DFT results

compound  symmetry  functional  remark  highest-frequency Γ mode without LO–TO splitting [1/cm]
rhombohedral AlZn4  R-3m  MACE-MPA-0 (machine-learned potential)  without LO-TO splitting  224
ScAu5  P-62m  PET-OMAD-S (machine-learned potential)  without LO-TO splitting  214